Within r²SCAN, TiNiSi-type HoPdAl is found to have an elastic constant C11 of 147 GPa, an elastic constant C12 of 74.5 GPa, an elastic constant C13 of 85.8 GPa, an elastic constant C22 of 168 GPa, an elastic constant C23 of 89.8 GPa and an elastic constant C33 of 151 GPa.
Within r²SCAN, BaZnBe2(BO3)2F2 (P-3, trigonal) is found to have an elastic constant C11 of 322 GPa, an elastic constant C12 of 102 GPa, an elastic constant C13 of 49.8 GPa, an elastic constant C33 of 103 GPa, an elastic constant C44 of 42.8 GPa and an elastic constant C14 of -11.1 GPa.
Within r²SCAN, Ba2NbOS3 (Immm, orthorhombic) is found to have an elastic constant C11 of 191 GPa, an elastic constant C12 of 51.9 GPa, an elastic constant C13 of 34.7 GPa, an elastic constant C22 of 144 GPa, an elastic constant C23 of 23.4 GPa and an elastic constant C33 of 128 GPa.
Within r²SCAN, SrGa2P2 (R-3m) is found to have an elastic constant C11 of 140 GPa, an elastic constant C12 of 28.2 GPa, an elastic constant C13 of 33.8 GPa, an elastic constant C33 of 128 GPa, an elastic constant C44 of 51.1 GPa and an elastic constant C14 of 20.2 GPa.
Within r²SCAN, Sc6C2O (C2/m) is found to have an elastic constant C46 of 26.0 GPa.
Na2Mn2(C2O4)3·2H2O (P2_1/c, monoclinic) was studied in r2SCAN+U+rVV10, where its elastic constant C11 equals 98.4 GPa, its elastic constant C12 equals 35.2 GPa, its elastic constant C13 equals 17.5 GPa, its elastic constant C22 equals 65.5 GPa, its elastic constant C23 equals 23.8 GPa and its elastic constant C33 equals 29.0 GPa.
Within r²SCAN, BaCoGa3 (Pm-3m) is found to have an elastic constant C11 of 172 GPa, an elastic constant C12 of 19.3 GPa and an elastic constant C44 of 35.3 GPa.
Sr2Ir2Al3 (C2/m, monoclinic) was studied in r²SCAN, where its elastic constant C44 equals 75.8 GPa, its elastic constant C55 equals 37.9 GPa, its elastic constant C66 equals 32.0 GPa, its elastic constant C15 equals -10.0 GPa, its elastic constant C25 equals 12.8 GPa and its elastic constant C35 equals 26.5 GPa.
Within r²SCAN, Ca3NiAl3Ge2 (P-62m, hexagonal) is found to have an elastic constant C11 of 127 GPa, an elastic constant C12 of 33.9 GPa, an elastic constant C13 of 43.2 GPa, an elastic constant C33 of 137 GPa and an elastic constant C44 of 69.8 GPa.
Within r²SCAN, Gd3NCl6 (P-1, triclinic) is found to have an elastic constant C44 of 18.6 GPa, an elastic constant C55 of 18.0 GPa, an elastic constant C66 of 24.1 GPa, an elastic constant C14 of 4.5 GPa, an elastic constant C15 of -1.4 GPa and an elastic constant C16 of -3.2 GPa.
Within r²SCAN, Ta6O (C2/m, monoclinic) is found to have an elastic constant C11 of 348 GPa, an elastic constant C12 of 182 GPa, an elastic constant C13 of 172 GPa, an elastic constant C22 of 318 GPa, an elastic constant C23 of 181 GPa and an elastic constant C33 of 347 GPa.
Within r²SCAN, HfTi4Mn (C2/m) is found to have an elastic constant C44 of 57.2 GPa, an elastic constant C55 of 67.1 GPa, an elastic constant C66 of 72.1 GPa, an elastic constant C15 of 9.0 GPa, an elastic constant C25 of -8.6 GPa and an elastic constant C35 of -4.2 GPa.
Within r²SCAN, Cu2ZnAl (Pmm2, orthorhombic) is found to have an elastic constant C11 of 191 GPa, an elastic constant C12 of 85.8 GPa, an elastic constant C13 of 125 GPa, an elastic constant C22 of 258 GPa, an elastic constant C23 of 81.4 GPa and an elastic constant C33 of 178 GPa.
Hg3Te2S (Cmc2_1, orthorhombic) was studied in r2SCAN+rVV10, where its elastic constant C11 equals 66.4 GPa, its elastic constant C12 equals 41.1 GPa, its elastic constant C13 equals 34.3 GPa, its elastic constant C22 equals 62.8 GPa, its elastic constant C23 equals 34.3 GPa and its elastic constant C33 equals 80.5 GPa.
Within r²SCAN, Fe5Ge2 (C2/m, monoclinic) is found to have an elastic constant C46 of -4.6 GPa.
Within r²SCAN, Mo6SbS8 (R-3, rhombohedral) is found to have an elastic constant C11 of 108 GPa, an elastic constant C12 of 56.4 GPa, an elastic constant C13 of 59.7 GPa, an elastic constant C33 of 237 GPa, an elastic constant C44 of 40.9 GPa and an elastic constant C14 of 17.1 GPa.
Within r2SCAN+U, CoSn(PO4)2 (P21/m) is found to have an elastic constant C44 of 48.2 GPa, an elastic constant C55 of 43.2 GPa, an elastic constant C66 of 33.7 GPa, an elastic constant C15 of 2.7 GPa, an elastic constant C25 of 0.6 GPa and an elastic constant C35 of 13.0 GPa.
Within r²SCAN, WRuIr2 (Cmcm, orthorhombic) is found to have an elastic constant C11 of 697 GPa, an elastic constant C12 of 206 GPa, an elastic constant C13 of 196 GPa, an elastic constant C22 of 675 GPa, an elastic constant C23 of 207 GPa and an elastic constant C33 of 750 GPa.
Within r²SCAN, Heusler LuNi2Sn (Fm-3m, cubic) is found to have an elastic constant C11 of 188 GPa, an elastic constant C12 of 105 GPa and an elastic constant C44 of 49.4 GPa.
Within r²SCAN, Tb3MnB7 (Cmcm, orthorhombic) is found to have an elastic constant C44 of 152 GPa, an elastic constant C55 of 165 GPa and an elastic constant C66 of 155 GPa.
FeSeS (P2_13, cubic) was studied in r²SCAN, where its elastic constant C11 equals 351 GPa, its elastic constant C12 equals 31.6 GPa and its elastic constant C44 equals 104 GPa.
Na4CoO3 (Cc, monoclinic) was studied in r2SCAN+U, where its elastic constant C11 equals 75.3 GPa, its elastic constant C12 equals 42.1 GPa, its elastic constant C13 equals 35.3 GPa, its elastic constant C22 equals 96.6 GPa, its elastic constant C23 equals 33.6 GPa and its elastic constant C33 equals 76.1 GPa.
C6H10 (P-1, triclinic) was studied in r2SCAN+rVV10, where its elastic constant C24 equals 1.5 GPa, its elastic constant C25 equals 0.1 GPa, its elastic constant C26 equals -0.1 GPa, its elastic constant C34 equals -0.4 GPa, its elastic constant C35 equals -0.6 GPa and its elastic constant C36 equals 0.4 GPa.
GaNbO4 (I-4) was studied in r2SCAN+rVV10, where its elastic constant C16 equals -1.8 GPa.